Calculated properties

PBE predicts that Ti2SnO6 [C222] (remark: doubtful: the cell and its end members may not have kept one structure) has a formation energy referenced to the P6222 phases of TiO2 and SnO2 of -13.23 meV per atom.